Calculated properties

Formula; Functional; Remark; Result
Nb2O5(100) with a ZnSnF6(01-12) overlayer; r2SCAN+rVV10 with HSE06 band edges; -; "band offset VBM(ZnSnF6) − VBM(Nb2O5) -1.69 eV; band offset CBM(ZnSnF6) − CBM(Nb2O5) 0.532 eV"
P3121 Te(10-10) on P-3m1 La2O2Se(0001); r2SCAN+rVV10 with HSE06 band edges; -; "band offset VBM(Te) − VBM(La2O2Se) 0.412 eV; band offset CBM(Te) − CBM(La2O2Se) -2.44 eV"
La2Zr2O7(110) with a PbS(110) overlayer; r2SCAN+rVV10 with HSE06 band edges; -; "band offset VBM(PbS) − VBM(La2Zr2O7) 2.22 eV; band offset CBM(PbS) − CBM(La2Zr2O7) -2.89 eV"
InSb(110) with a GdScO3(001) overlayer; r2SCAN+rVV10 with HSE06 band edges; 4f levels left out; "band offset VBM(GdScO3) − VBM(InSb) -2.95 eV; band offset CBM(GdScO3) − CBM(InSb) 3.25 eV"
CuInSe2(110) with a SrN6(011) overlayer; r2SCAN+rVV10 with HSE06 band edges; -; "band offset VBM(SrN6) − VBM(CuInSe2) -2.21 eV; band offset CBM(SrN6) − CBM(CuInSe2) 1.97 eV"
CdTe(110) with a SrMg2N2(0001) overlayer; r2SCAN+rVV10 with HSE06 band edges; -; "band offset VBM(SrMg2N2) − VBM(CdTe) -0.0661 eV; band offset CBM(SrMg2N2) − CBM(CdTe) 1.59 eV"
F-43m DyNiSb(100) on P4/nmm NdOBr(001); r2SCAN+rVV10 with HSE06 band edges; 4f levels left out; "band offset VBM(DyNiSb) − VBM(NdOBr) 4.12 eV; band offset CBM(DyNiSb) − CBM(NdOBr) -0.945 eV"
CaCd2P2(0001) with a ZrS3(001) overlayer; r2SCAN+rVV10 with HSE06 band edges; -; "band offset VBM(ZrS3) − VBM(CaCd2P2) -1.85 eV; band offset CBM(ZrS3) − CBM(CaCd2P2) -1.50 eV"
BeSe(100) with a FeS2(100) overlayer, fit 2; r2SCAN+rVV10 with HSE06 band edges; -; "band offset VBM(FeS2) − VBM(BeSe) -0.634 eV; band offset CBM(FeS2) − CBM(BeSe) -1.73 eV"
BaMg2P2(0001) with a hexagonal CdSe(0001)A overlayer; r2SCAN+rVV10 with HSE06 band edges; -; "band offset VBM(CdSe) − VBM(BaMg2P2) -0.475 eV; band offset CBM(CdSe) − CBM(BaMg2P2) -0.774 eV"
Cs2HgO2(101) with an Ag3PS4(010) overlayer; r2SCAN+rVV10 with HSE06 band edges; -; "band offset VBM(Ag3PS4) − VBM(Cs2HgO2) -1.54 eV; band offset CBM(Ag3PS4) − CBM(Cs2HgO2) -2.65 eV"
Pm-3m CsPbBr3(100) on Fm-3m MgO(100); r2SCAN+rVV10 with HSE06 band edges; -; "band offset VBM(CsPbBr3) − VBM(MgO) 1.18 eV; band offset CBM(CsPbBr3) − CBM(MgO) -4.49 eV"